At the DFT (r2SCAN) level, a substitutional Pt impurity at the Ir site in trigonal Ir<sub>2</sub>Rh<sub>7</sub> in P-31m (substitution level 1/6) shows a near-Fermi-level density of states (DOS, window half-width ≈ 0.4 eV) of 1.258 states/eV per atom.
At the DFT (PBEsol) level, a neutral missing Al atom (site 1 of 2) in tetragonal MnFeRh<sub>4</sub>Al<sub>2</sub> in P4/mmm (32 atoms per supercell) shows a near-Fermi-level density of states (DOS, window half-width ≈ 0.4 eV) of 0.533 states/eV per atom, an electron spin polarization in an energy window around E<sub>F</sub> of 52.90 %, a net spin magnetic moment per cell of 33.27 Bohr magnetons and a max. atomic spin moment m<sub>s</sub> of 3.392 Bohr magnetons.
According to r²SCAN+SOC, a neutral Ag interstitial in monoclinic AgSn<sub>2</sub>InTe<sub>4</sub> in P2/m (32 atoms per supercell) has a near-Fermi-level density of states (DOS, window half-width ≈ 0.4 eV) of 0.350 states/eV per atom.
At the PBEsol+SOC level, a substitutional Lu impurity at the Yb site in tetragonal YbCr<sub>2</sub>Si<sub>2</sub> in I4/mmm (substitution level 1/5) (remark: 4f moments left out) shows a near-Fermi-level density of states (DOS, window half-width ≈ 0.4 eV) of 0.885 states/eV per atom, a net spin magnetic moment per cell of 2.462 Bohr magnetons, a max. atomic spin moment m<sub>s</sub> of 0.255 Bohr magnetons and a maximum absolute local orbital moment of 0.002 Bohr magnetons.
At the optB88-vdW level, a substitutional Ir impurity at the Ti site in A15 Ti<sub>3</sub>Pt (substitution level 1/24) shows a near-Fermi-level density of states (DOS, window half-width ≈ 0.4 eV) of 1.119 states/eV per atom.
At the DFT-LDA level, tetragonal In<sub>9</sub>Sn<sub>2</sub>Bi in P4/mmm shows a near-Fermi-level density of states (DOS, window half-width ≈ 0.4 eV) of 0.508 states/eV per atom.
At the HISS level, neutral antisite Al on the vanadium sublattice in monoclinic V<sub>2</sub>Al<sub>3</sub> in C2/m (30 atoms per supercell) shows a near-Fermi-level density of states (DOS, window half-width ≈ 0.4 eV) of 0.271 states/eV per atom.
At the hybrid DFT (HSE06) level, a neutral missing Hf atom in tetragonal Mg<sub>2</sub>Hf<sub>2</sub>Ti in I4/mmm (25 atoms per supercell) shows a near-Fermi-level density of states (DOS, window half-width ≈ 0.4 eV) of 0.554 states/eV per atom.
At the r²SCAN+SOC level, trigonal TiPd<sub>7</sub>Cu<sub>4</sub> in P-3m1 shows a near-Fermi-level density of states (DOS, window half-width ≈ 0.4 eV) of 0.589 states/eV per atom.
At the HISS level, triclinic K<sub>2</sub>N<sub>2</sub>F in P-1 shows a near-Fermi-level density of states (DOS, window half-width ≈ 0.4 eV) of 0.315 states/eV per atom.
At the hybrid DFT (HSE06) level, a neutral Co-on-Al antisite in Sc2Co3Al in R-3m (24-atom cell) (remark: doubtful: the cells may be in different spin or electronic states, so their differences needn't come from the stated change) shows a near-Fermi-level density of states (DOS, window half-width ≈ 0.4 eV) of 0.451 states/eV per atom.
At the r²SCAN+SOC level, a neutral missing Te atom in hexagonal HfZrCTe in P6<sub>3</sub>mc (32 atoms per supercell) shows a near-Fermi-level density of states (DOS, window half-width ≈ 0.4 eV) of 0.307 states/eV per atom.